[DD-PBE0 on HSE06 geometries] monoclinic ZrO2, Y–Ge complex (Y(Zr)–Ge(Zr)), charge 0, spin 1/2, about C1 symmetry, nucleus: Zr with 7 O at 2.02 to 2.36 Å, 2.12 Å from the atom with the most spin (remark: a lower, rearranged state exists): quadrupole interaction constant eQV_zz/h for zirconium-91 = -40.6 MHz, site spin magnetisation (Voronoi-cell integration) = -0.018 electrons